DFT results

At the r2SCAN meta-GGA level, HfSr2O4 (P4_2/ncm, #138) shows a vibrational free energy at 50 K of 51 meV atom⁻¹, a vibrational free energy at 100 K of 48 meV atom⁻¹, a vibrational free energy at 200 K of 35 meV atom⁻¹, a vibrational free energy at 298 K of 13 meV atom⁻¹, a vibrational free energy at 600 K of -95 meV atom⁻¹ and a vibrational free energy at 1000 K of -294 meV atom⁻¹.
At the r2SCAN meta-GGA level, Cu2MnSiSe4 (Pmn21) shows a vibrational free energy at 50 K of 31 meV atom⁻¹, a vibrational free energy at 100 K of 26 meV atom⁻¹, a vibrational free energy at 200 K of 5 meV atom⁻¹, a vibrational free energy at 298 K of -26 meV atom⁻¹, a vibrational free energy at 600 K of -166 meV atom⁻¹ and a vibrational free energy at 1000 K of -410 meV atom⁻¹.
At the r2SCAN meta-GGA level, IrPdB (Fdd2) shows a vibrational free energy at 50 K of 48 meV atom⁻¹, a vibrational free energy at 100 K of 44 meV atom⁻¹, a vibrational free energy at 200 K of 29 meV atom⁻¹, a vibrational free energy at 298 K of 4 meV atom⁻¹, a vibrational free energy at 600 K of -111 meV atom⁻¹ and a vibrational free energy at 1000 K of -321 meV atom⁻¹.
At the r²SCAN+U level, MnTiS3O12 (R3c, #161) shows a vibrational free energy at 50 K of 94 meV atom⁻¹, a vibrational free energy at 100 K of 93 meV atom⁻¹, a vibrational free energy at 200 K of 84 meV atom⁻¹, a vibrational free energy at 298 K of 70 meV atom⁻¹, a vibrational free energy at 600 K of -6 meV atom⁻¹ and a vibrational free energy at 1000 K of -158 meV atom⁻¹.
According to r²SCAN+U, langasite-type Ba3Co3TeO14P2 has a vibrational free energy at 50 K of 72 meV atom⁻¹, a vibrational free energy at 100 K of 69 meV atom⁻¹, a vibrational free energy at 200 K of 58 meV atom⁻¹, a vibrational free energy at 298 K of 39 meV atom⁻¹, a vibrational free energy at 600 K of -54 meV atom⁻¹ and a vibrational free energy at 1000 K of -232 meV atom⁻¹.
According to r2SCAN meta-GGA, LuY7O12 (I212121) has a vibrational free energy at 50 K of 59 meV atom⁻¹, a vibrational free energy at 100 K of 58 meV atom⁻¹, a vibrational free energy at 200 K of 49 meV atom⁻¹, a vibrational free energy at 298 K of 32 meV atom⁻¹, a vibrational free energy at 600 K of -57 meV atom⁻¹ and a vibrational free energy at 1000 K of -231 meV atom⁻¹.
At the r2SCAN meta-GGA level, Rb2PdF6 (Fm-3m) shows a vibrational free energy at 50 K of 45 meV atom⁻¹, a vibrational free energy at 100 K of 40 meV atom⁻¹, a vibrational free energy at 200 K of 21 meV atom⁻¹, a vibrational free energy at 298 K of -7 meV atom⁻¹, a vibrational free energy at 600 K of -133 meV atom⁻¹ and a vibrational free energy at 1000 K of -357 meV atom⁻¹.
At the r2SCAN meta-GGA level, magnesium heptaboride (Imma, #74) shows a vibrational free energy at 50 K of 120 meV atom⁻¹, a vibrational free energy at 100 K of 119 meV atom⁻¹, a vibrational free energy at 200 K of 117 meV atom⁻¹, a vibrational free energy at 298 K of 111 meV atom⁻¹, a vibrational free energy at 600 K of 68 meV atom⁻¹ and a vibrational free energy at 1000 K of -37 meV atom⁻¹.
At the r2SCAN meta-GGA level, CsHS2O7 (P-1, #2) shows a vibrational free energy at 50 K of 108 meV atom⁻¹, a vibrational free energy at 100 K of 105 meV atom⁻¹, a vibrational free energy at 200 K of 91 meV atom⁻¹, a vibrational free energy at 298 K of 72 meV atom⁻¹, a vibrational free energy at 600 K of -18 meV atom⁻¹ and a vibrational free energy at 1000 K of -185 meV atom⁻¹.
At the r2SCAN meta-GGA level, La(SeO4)F (C2/m) shows a vibrational free energy at 50 K of 64 meV atom⁻¹, a vibrational free energy at 100 K of 61 meV atom⁻¹, a vibrational free energy at 200 K of 48 meV atom⁻¹, a vibrational free energy at 298 K of 27 meV atom⁻¹, a vibrational free energy at 600 K of -75 meV atom⁻¹ and a vibrational free energy at 1000 K of -265 meV atom⁻¹.
According to r2SCAN meta-GGA, epsilon1-copper germanide has a vibrational free energy at 50 K of 27 meV atom⁻¹, a vibrational free energy at 100 K of 23 meV atom⁻¹, a vibrational free energy at 200 K of 2 meV atom⁻¹, a vibrational free energy at 298 K of -30 meV atom⁻¹, a vibrational free energy at 600 K of -171 meV atom⁻¹ and a vibrational free energy at 1000 K of -418 meV atom⁻¹.
At the r²SCAN+rVV10 level, MgCl2·2H2O (C2/m, #12) shows a vibrational free energy at 50 K of 163 meV atom⁻¹, a vibrational free energy at 100 K of 161 meV atom⁻¹, a vibrational free energy at 200 K of 151 meV atom⁻¹, a vibrational free energy at 298 K of 135 meV atom⁻¹, a vibrational free energy at 600 K of 55 meV atom⁻¹ and a vibrational free energy at 1000 K of -96 meV atom⁻¹.